DFT results

[r2SCAN + SOC] CuAl2AsSe2 [I-4m2] (remark: The undoped crystal's own electrons and holes change the coefficient by 10 μV/K or more up to 10¹⁸ per cm³ at 900 K, and the second set's often at heavier doping and lower temperature too. Those values hang on the gap, and on giving electrons and holes the same relaxation time. r2SCAN usually makes a gap too narrow. HSE06 gives these bands a gap of 1.77 eV): intrinsic carrier concentration at 600 K = 8.1e+14 cm⁻³, intrinsic carrier concentration at 900 K = 7.4e+16 cm⁻³
[r2SCAN+rVV10] U(BH4)4 [Cmcm]: formation enthalpy = -0.18 eV per atom
[r2SCAN + SOC] ZnTa2N4 [Fd-3m], electrons in the conduction band (remark: The undoped crystal's own electrons and holes change the coefficient by 10 μV/K or more up to 10¹⁸ per cm³ at 600 K and up to 10¹⁹ at 900 K, and the second set's often at heavier doping and lower temperature too. Those values hang on the gap, and on giving electrons and holes the same relaxation time. r2SCAN usually makes a gap too narrow. HSE06 gives these bands a gap of 1.10 eV): Seebeck coefficient at 600 K and a carrier concentration of 1e+18 cm⁻³ = -445 μV K⁻¹, Seebeck coefficient at 600 K and a carrier concentration of 1e+19 cm⁻³ = -269 μV K⁻¹, Seebeck coefficient at 600 K and a carrier concentration of 1e+20 cm⁻³ = -109 μV K⁻¹
[r2SCAN + SOC] Sn2Nb2O7 [C2/m], holes: Seebeck coefficient at 900 K and a carrier concentration of 1e+18 cm⁻³ = 664 μV K⁻¹, Seebeck coefficient at 900 K and a carrier concentration of 1e+19 cm⁻³ = 466 μV K⁻¹, Seebeck coefficient at 900 K and a carrier concentration of 1e+20 cm⁻³ = 272 μV K⁻¹, Seebeck coefficient at 900 K and a carrier concentration of 1e+21 cm⁻³ = 109 μV K⁻¹